Computed values

Crystal; Space group; Functional; Elastic constant (C11) [GPa]; Elastic constant (C12) [GPa]; Elastic constant (C13) [GPa]; Elastic constant (C22) [GPa]; Elastic constant (C23) [GPa]; Elastic constant (C33) [GPa]
C₁₄H₂₁NO₄; P1̄; r2SCAN+rVV10; 14.4; 10.3; 7.7; 23.0; 8.8; 18.8